MgCaSeS in Amm2, No. 38 (-3.6% uniaxial strain along [010], other dimensions held) was studied in r2SCANh, where its computed band gap equals 3.68 eV.

ScTeH in P-6m2, No. 187 was studied in PBE0, where its elastic constant C33 equals 169.4 GPa, its elastic constant C44 equals 69.85 GPa, its Poisson's ratio (Hill average) equals 0.210, its longitudinal speed of sound in a polycrystal equals 5.289 km/s, its transverse speed of sound in a polycrystal equals 3.205 km/s and its elastic Debye temperature equals 414.5 K.

beta-MoSi$_2$ in P6$_2$22, No. 180 (+2.4% biaxial strain in the (10-10) plane) was studied in r²SCAN, where its energy relative to the unstrained cell equals 23.74 meV/atom and its mean in-plane stress, positive in tension equals 11.40 GPa.

Within LDA+SOC, CoIr in Fddd, No. 70 is found to have a density of states within about 0.4 eV of the Fermi level of 1.422 states/eV per atom, a largest spin moment on one atom of 0.787 μB and a largest orbital moment on one atom, in size of 0.042 μB.

ordered Mg$_{0.5}$Zn$_{0.5}$PtO$_3$ in R3, No. 146 was studied in HSE, where its density equals 9.168 g/cm³, its mean distance to the nearest neighbour equals 1.994 Å, its lattice constant a equals 5.162 Å, its lattice constant c equals 13.56 Å, its mean distance from Mg to its 6 nearest neighbours equals 2.070 Å and its mean distance from Zn to its 6 nearest neighbours equals 2.116 Å.

Within r²SCAN, In$_2$AlZn$_3$Y$_3$La$_3$ in Imm2, No. 44 is found to have a density of 5.944 g/cm³, a mean distance to the nearest neighbour of 3.214 Å, a lattice constant a of 5.309 Å, a lattice constant b of 15.93 Å, a lattice constant c of 7.505 Å and a mean distance from the In site to its 8 nearest neighbours of 3.274 Å.

Mg$_2$BaP$_2$O$_8$ in R-3, No. 148 was studied in DD-RSH-CAM+SOC, where its computed smallest direct gap equals 10.02 eV.

Within GGA-PBEsol, VO in P4/nmm, No. 129 (+0.75% shear strain between [100] and [001]) is found to have a lowest optical phonon at the zone centre (negative if imaginary) of 175.3 cm⁻¹.

GeSbTe$_3$ in R-3, No. 148 was studied in rVV10, where its lowest optical phonon at the zone centre (negative if imaginary) equals 33.72 cm⁻¹.

Within r2SCAN+D3(BJ), AlAg$_6$Mg in P4/mmm, No. 123 is found to have a density of states within about 0.2 eV of the Fermi level of 0.263 states/eV per atom.

Within r²SCAN, Zr$_3$TaCN$_3$ in Pmm2, No. 25 (on the lattice of HfZr3CN3) (remark: doubtful: the k-mesh, or the interpolation on it, may be too coarse) is found to have a density of states within about 0.2 eV of the Fermi level of 0.330 states/eV per atom.

Within HSE, Sc4Si3 in I-43d is found to have a formation energy of -0.82 eV/atom.

Sr2OIBr in Ima2, #46 (-0.75% (100) biaxial strain) was studied in vdW-DF-cx, where its energy relative to the unstrained cell equals 0.647 meV/atom and its mean in-plane stress, positive in tension equals -0.492 GPa.

B$_2$NP in Pmn2$_1$, No. 31 (-0.75% uniaxial strain along [010]) was studied in r²SCAN, where its energy relative to the unstrained cell equals 0.965 meV/atom and its uniaxial stress, positive in tension equals -4.492 GPa.

NiMn$_2$Cr in Fm-3m, No. 225 was studied in optPBE-vdW (remark: doubtful), where its density of states within about 0.2 eV of the Fermi level equals 1.192 states/eV per atom, its mean Fermi velocity equals 2.054 10⁵ m/s, its spin polarisation near the Fermi level equals -44.38 % and its largest spin moment on one atom equals 2.638 μB.

Within GGA-PBEsol, NiPtW in P4/nmm, No. 129 is found to have a magnetic moment of 0.19 μB/atom.

Within PET-MAD-S 1.6 (machine-learned potential), AlTi$_2$NbB in P4/mmm, No. 123 is found to have a bulk modulus of 147 GPa.

Within vdW-DF3-opt1, Bi$_2$BaO$_4$ in R-3m, No. 166 is found to have an electron effective mass of 0.66 m_e.

CuHf$_2$C in P6$_3$/mmc, No. 194 was studied in GGA-PBEsol (remark: without LO-TO splitting), where its highest zone-center phonon equals 554 cm-1.

AlYO$_2$S in P4mm, No. 99 was studied in GGA-PBEsol, where its electron effective mass equals 0.45 m_e.

Within r²SCAN, ordered Sr$_{0.75}$Ca$_{0.25}$AuSb in Fmm2, No. 42 is found to have a density of states within about 0.4 eV of the Fermi level of 0.222 states/eV per atom and a highest zone-centre vibration of the computed cell of 176.3 cm⁻¹.

CuPdCa$_2$ in Fm-3m, No. 225 was studied in r²SCAN, where its resistivity at 300 K equals 13.1 μΩ cm.

Bi$_2$Mg$_6$N in Fm-3m, No. 225 was studied in r²SCAN (remark: without LO-TO splitting), where its highest zone-center phonon equals 404 cm-1.

PbBi$_2$CdO$_6$ in R3, No. 146 was studied in r²SCAN, where its formation energy equals -1.18 eV/atom.